First-principles data

Task: estimate the DFT (PBEsol) result for a neutral Cu-on-P antisite (site 1 of 3) in Sr2AgCu3P4 [P-4m2] (30-atom cell) (remark: doubtful: it relaxed to a cell whose proportions differ from the given one's by over 8%).
Answer: near-Fermi-level density of states (DOS, window half-width ≈ 0.4 eV) 0.306 states/eV per atom

Q: What does r2SCAN meta-GGA give for Ta5Mo [P4/mmm]?
A: The near-Fermi-level density of states (DOS, window half-width ≈ 0.4 eV) is 1.111 states/eV per atom.

Task: estimate the r²SCAN+rVV10 result for Ti2MoPd [P4/mmm].
Answer: near-Fermi-level density of states (DOS, window half-width ≈ 0.4 eV) 0.691 states/eV per atom

Q: What does DFT-LDA give for La2SbTe3 [P4/nmm]?
A: The near-Fermi-level density of states (DOS, window half-width ≈ 0.4 eV) is 0.205 states/eV per atom.

Q: What does r2SCAN meta-GGA give for W substituting for Ta in TaPd [P4/nmm] (1 in 16)?
A: The near-Fermi-level density of states (DOS, window half-width ≈ 0.4 eV) is 0.617 states/eV per atom.

Task: estimate the TM result for Co3AgCu3 [P63mc].
Answer: near-Fermi-level density of states (DOS, window half-width ≈ 0.4 eV) 0.605 states/eV per atom, spin polarization near EF -47.62 % and largest atomic spin magnetic moment 1.728 μB

Task: estimate the r2SCAN meta-GGA result for NiPd7B4 [Cm].
Answer: near-Fermi-level density of states (DOS, window half-width ≈ 0.4 eV) 0.274 states/eV per atom

Task: estimate the DFT-LDA result for In4Ga2N5As [P1].
Answer: near-Fermi-level density of states (DOS, window half-width ≈ 0.4 eV) 0.080 states/eV per atom

Task: estimate the DFT (PBEsol) result for Sr3CaPt2Cu2Al8 [Cm].
Answer: near-Fermi-level density of states (DOS, window half-width ≈ 0.4 eV) 0.430 states/eV per atom and enthalpy of mixing ΔH_mix from the Amm2 end members Sr2PtCuAl4 and Ca2PtCuAl4 6.174 meV atom⁻¹

Task: estimate the DFT-LDA result for Al substituting for Ge (next to 3 Ir and 6 Mg) in MgIrGe [P-62m] (1 in 9).
Answer: near-Fermi-level density of states (DOS, window half-width ≈ 0.4 eV) 0.336 states/eV per atom

Q: What does LAK give for a carbon substitutional on nitrogen (C_{N}) (next to 3 In and 3 Nb) in In2TaNbN4 [P-6m2] (dopant: C, 25%)?
A: The near-Fermi-level density of states (DOS, window half-width ≈ 0.4 eV) is 0.346 states/eV per atom.

Task: estimate the MS-B86bl result for Mg substituting for Mo (10-fold site) in MoAl4 [Cm] (1 in 6).
Answer: near-Fermi-level density of states (DOS, window half-width ≈ 0.4 eV) 0.297 states/eV per atom

Task: estimate the DFT (PBEsol) result for a lithium substitutional on palladium (Li_{Pd}) (site 1 of 4) in Pd9Au2Zn [P4/mmm] (1 out of 18).
Answer: near-Fermi-level density of states (DOS, window half-width ≈ 0.4 eV) 0.953 states/eV per atom

Q: What does vdW-DF-C09 give for a tin substitutional on arsenic (Sn_{As}) (next to 2 Hf and 4 La) in La4HfAs5 [I4] (1 out of 15)?
A: The near-Fermi-level density of states (DOS, window half-width ≈ 0.4 eV) is 0.248 states/eV per atom.

Task: estimate the r2SCAN meta-GGA result for YScSn [P4/nmm].
Answer: near-Fermi-level density of states (DOS, window half-width ≈ 0.4 eV) 0.845 states/eV per atom

Q: What does rVV10 give for an indium substitutional on tin (In_{Sn}) (next to 6 S) in ZrSnS2Te2 [P3m1] (1 out of 8)?
A: The near-Fermi-level density of states (DOS, window half-width ≈ 0.4 eV) is 0.401 states/eV per atom.

Q: What does HSE06 hybrid DFT give for CrFe2AlC [P4/mmm]?
A: The near-Fermi-level density of states (DOS, window half-width ≈ 0.4 eV) is 0.317 states/eV per atom, the spin polarization near EF is -10.96 % and the largest atomic spin magnetic moment is 2.641 μB.

Task: estimate the rev-vdW-DF2 result for Hf substituting for Ca in Ba2SrCa [Cm] (1 in 9) (remark: doubtful: a missing or small moment may come from starting with too little spin, or none).
Answer: near-Fermi-level density of states (DOS, window half-width ≈ 0.4 eV) 1.389 states/eV per atom

Q: What does SOGGA11 give for a neutral tin antisite on the silver site (Sn_{Ag}) (site 1 of 3) in Ag3In4Sn [P3m1] (32 atoms per supercell)?
A: The near-Fermi-level density of states (DOS, window half-width ≈ 0.4 eV) is 0.411 states/eV per atom.

Q: What does vdW-DF-cx+U give for Ca3AlO [Pm-3m]?
A: The near-Fermi-level density of states (DOS, window half-width ≈ 0.4 eV) is 0.549 states/eV per atom.

Task: estimate the HSE06 hybrid DFT result for Y6GeTe3Se2 [C2/m].
Answer: near-Fermi-level density of states (DOS, window half-width ≈ 0.4 eV) 0.339 states/eV per atom

Q: What does DFT (PBEsol) give for a gallium substitutional on silicon (Ga_{Si}) (site 4 of 6) in Si2CGe [Cm] (dopant: Ga, 16.7%)?
A: The near-Fermi-level density of states (DOS, window half-width ≈ 0.4 eV) is 0.146 states/eV per atom.

Q: What does MS-PBEl give for a neutral lanthanum monovacancy (V_{La}) (next to 5 P and 1 Sb) in ordered LaP0.8Sb0.2 [C2/m] (30 atoms per supercell)?
A: The near-Fermi-level density of states (DOS, window half-width ≈ 0.4 eV) is 0.468 states/eV per atom.

Q: What does HSE06 hybrid DFT give for Pt7Cu [Fm-3m]?
A: The near-Fermi-level density of states (DOS, window half-width ≈ 0.4 eV) is 0.854 states/eV per atom.